Calculated properties

Ni2Al3 ALD (thermal, substrate: Al-terminated Ni2Al3(10-11), pulse 1: Ni(PF3)4, pulse 2: AlH3(N(CH3)3)), doses: 10 Pa for 2 s then 100 Pa for 10 s, with 5 s purges / a mean-field microkinetic model on RPBE//rev-vdW-DF2 (worse than guessing on published processes) (remark: this model missed its lab check; the cycles deposit an excess of the co-reactant's metal; the co-reactant alone keeps depositing its own metal) / net Al growth per cycle (100 °C): 15000 atoms/nm² / net Ni growth per cycle (100 °C): 0.00 atoms/nm² / net Al growth per cycle (200 °C): 1.1e+06 atoms/nm² / net Ni growth per cycle (200 °C): 0.00 atoms/nm² / net Al growth per cycle (400 °C): 1e+07 atoms/nm² / net Ni growth per cycle (400 °C): 0.00 atoms/nm²
thermal ALD of CuAl on Al/Cu-terminated η2-CuAl(001) (axes b < c < a) from [Cu(iPr-amd)]2, then Al(CH3CH(CH2)CH3)3, doses: 10 Pa for 2 s then 100 Pa for 10 s, with 5 s purges, iPr-amd: N,N'-diisopropylacetamidinate / a mean-field microkinetic model on r2SCAN+rVV10//rev-vdW-DF2 (worse than guessing on published processes) (remark: this model missed its lab check; growth from the precursor alone may be false; the precursor already loosens a ligand as it lands; the model has no sink for the precursor's carbon, so any that stays limits growth; no growth of CuAl; that may be false, as this functional puts deposition too far uphill; the co-reactant alone keeps depositing its own metal; not yet steady; a gap in growth may be false, as a full layer can jam in the model) / net Al growth per cycle (200 °C): 0.75 atoms/nm² / net Cu growth per cycle (200 °C): 0.00 atoms/nm²
thermal ALD of ZrAl3 on Al-terminated D023-ZrAl3(110) from Zr(N(CH3)2)3Cp, then Al(CH3)2Cl, then H2, doses: 10 Pa for 2 s then 100 Pa for 10 s then 100 Pa for 10 s, with 5 s purges / a mean-field microkinetic model on RPBE//rev-vdW-DF2 (worse than guessing on published processes) (remark: this model missed its lab check; the model has no sink for the precursor's carbon, so any that stays limits growth; no growth of ZrAl3; that may be false, as this functional puts deposition too far uphill) / net Al growth per cycle (100 °C): 0.00 atoms/nm² / net Zr growth per cycle (100 °C): 0.00 atoms/nm²
NiAl ALD (thermal, substrate: Al-terminated NiAl(100), pulse 1: NiCl2, pulse 2: AlH3(N(CH3)3)), doses: 10 Pa for 2 s then 100 Pa for 10 s, with 5 s purges / a mean-field microkinetic model on RPBE//rev-vdW-DF2 (worse than guessing on published processes) (remark: this model missed its lab check; growth may be false or begin too cold, as the functionals may put it too far downhill; growth from the precursor alone may be false; saturation is unsure, as dense layers rebuild the surface; unlimited, CVD-like growth from an endless supply of gas, off the film's composition; the amount may depend on the film's assumed reach; the co-reactant alone keeps depositing its own metal) / net Al growth per cycle (200 °C): 70000 atoms/nm² / net Ni growth per cycle (200 °C): 35 atoms/nm² / net Al growth per cycle (300 °C): 1e+06 atoms/nm² / net Ni growth per cycle (300 °C): 37 atoms/nm² / net Al growth per cycle (400 °C): 3.7e+06 atoms/nm² / net Ni growth per cycle (400 °C): 34 atoms/nm²